1. MgZnSbI [P3m1, No. 156], in the MgZnAsI lattice: r2SCANh computed band gap 0.29 eV
2. AgBi intermetallic [Fm-3m, No. 225]: PBEsol computed band gap 0.00 eV; vs experiment: AgBi (phase not stated): band gap = 0 eV (a metal, no gap)